First-principles data

Within DFT-PBEsol, the (010) Na2ZnPH surface (space group P21/m) (9.9 Å thin film) is found to have a surface energy per unit area of 0.56 J/m².
the (010) SrLaO4 surface (space group Cm) (10.1 Å thin film) was studied in r2SCAN+D3(BJ)-ATM, where its surface energy per unit area equals 0.91 J/m².
the (100) Rh3Ga surface (space group Pmmn) (4.4 Å thin film) was studied in DFT (r2SCAN), where its surface energy per unit area equals 1.69 J/m².
The (101) surface of YTi2S4I (space group P4/mmm) (8.3 Å film) was studied in PET-OMAD-S (machine-learned potential) (remark: doubtful: the cells may differ in a second way, such as a distortion that only some of them made, so their differences needn't come from the stated change), where its surface energy per unit area equals 0.10 J/m².
Within r2SCAN+SOC, the (110) surface of PtAg2Cu3 (space group Pmmm) (6.6 Å film) (remark: doubtful: it includes the strain energy of another functional's geometry) is found to have a surface energy per unit area of 1.21 J/m².
The (010) surface of Y2FeNiGe4 (space group Amm2) (8.2 Å film) was studied in DFT-PBEsol (remark: doubtful: the cells may differ in a second way, such as a distortion that only some of them made, so their differences needn't come from the stated change), where its surface energy per unit area equals 1.41 J/m².
the (100) In4GaP4As surface (space group I-4m2) (6.2 Å thin film) was studied in DFT-PBEsol, where its surface energy per unit area equals 0.72 J/m².
Within MACE-MPA-0 (machine-learned potential), the (101) Ta4CoAl surface (space group P4/mcc) (7.8 Å thin film) is found to have a surface energy per unit area of 2.34 J/m².